## InGaSeTe, two-dimensional crystal, bilayer, one layer rotated by 180°, Te directly above In
HSEsol results
calculated smallest direct gap: 1.735 eV